r²SCAN gives ordered Si0.125Ge0.875 (Amm2, #38) a calculated band gap of 0.00 eV.
HISS gives MgRh3In2(10-10) (P-3m1, #164) (thickness t = 7.7 Å) a calculated band gap of 0.00 eV.
HSEsol predicts that Ti4AlCNO (Imm2, #44) has a calculated band gap of 0.00 eV.
MS-B86bl gives SnGe2(001) (Cmcm, #63) (slab thickness 10.3 Å, H-passivated) a calculated band gap of 0.00 eV.
HSE06 gives AgBiSF2(100) (Cmcm, #63) (thickness t = 5.7 Å) a calculated band gap of 3.65 eV.
HSE06 predicts that La4PdPt3P2As2O4 (Fmm2) has a calculated band gap of 0.00 eV.
GW (G₀W₀@r²SCAN) gives TaNb5Se24I2 (Cccm) (remark: doubtful: the cell's symmetry or starting geometry may have kept it from a lower structure) a calculated band gap of 0.52 eV.
rMS-RPBEl gives ordered Ta0.8Nb0.2 (I4/m, #87) a calculated band gap of 0.00 eV.
PBEsol+D3(BJ) gives ZrGe3(001) (Cmcm, #63) (thickness t = 9.6 Å) a calculated band gap of 0.00 eV.
HISS predicts that KBr3 (R-3m, #166) has a calculated band gap of 3.78 eV.
HISS predicts that the (11-20) surface of BaPtTeO6 (P312) (7.9 Å film) (remark: doubtful: the cells may differ in a second way, such as a distortion that only some of them made, so their differences needn't come from the stated change) has a calculated band gap of 2.93 eV.
r²SCAN gives Ru3Ir(100) (Imm2, #44) (thickness t = 8.1 Å) a calculated band gap of 0.00 eV.